Computed values

[r2SCAN+rVV10] one N atom on free-standing graphene with a divacancy rebuilt as three pentagons and three heptagons (remark: r2SCAN+rVV10 missed the one such barrier measured; bonds of the sheet break open; only between two bound sites, not for getting free; leaving the opening costs more): barrier to pass through the sheet from where it lands = 0.16 eV